DFT results

monoclinic gallium oxide, aluminum-for-gallium substitution neighboring an indium-for-gallium substitution, 0 charge state, on the gallium site with 6 oxygen neighbors between 1.94 and 2.07 Å
functional: r2SCAN
net Bader charge of one oxygen atom located 1.3 Å from the centre of the defect: -1.39 e
net Bader charge of one oxygen atom located 1.4 Å from the centre of the defect: -1.38 e
net Bader charge of one oxygen atom located 2.4 Å from the centre of the defect: -1.39 e
net Bader charge of one oxygen atom located 2.5 Å from the centre of the defect: -1.39 e
avg. Bader charge (2 O sites, 2.6 Å from defect center): -1.31 e
net Bader charge of one gallium atom located 2.7 Å from the centre of the defect: 1.99 e